Calculated properties

| Crystal | Symmetry | Method | Remark | ΔEf [eV atom⁻¹] |
|---|---|---|---|---|
| BaWP3 | C2/m | PET-OMat-S (machine-learned potential) | - | -0.37 |
| Co₃Cu₃Sb₂ | Amm2, no. 38 | vdW-DF2 | doubtful: it includes the strain energy of another functional's geometry | 0.53 |
| Pb₂HgTe₃ | Immm, no. 71 | PBEsol | - | -0.23 |
| SrNa2S2 | P-3m1 | PBEsol | - | -1.50 |